Computed values

bare Si0.5Ge0.5(100), with buckled dimers (p(2×2)), surface Ge atom (bonded to 3 Si, and to Si of the adsorbate; 0.4 Å below the adsorbate-free surface's top heavy atom) beside reacted SiH2Cl2 (split into ClH2Si (on Ge) and Cl (on Si)), coverage 0.82 per nm²
functional: r2SCAN+rVV10
remark: one random arrangement of the alloy; other products may be lower
shortest bond length Ge-Si: 2.41 Å
longest bond length Ge-Si: 2.45 Å
bond length Ge-Si (to the adsorbate): 2.37 Å